Calculations on RhCu [Pm$\bar{3}$m] with r²SCAN+SOC yield a magnetic moment of 0.58 μB per atom.